{"compound": "hexagonal Pb₆Se₅S", "space_group": "P6̄2m", "method": "HSE06", "E_mix (ref. PbS and PbSe, both P63/mmc) [meV per atom]": 3.029}